Calculated properties

BiSbSe3 (Pmn21)
functional: rVV10
theoretical band gap: 0.7 eV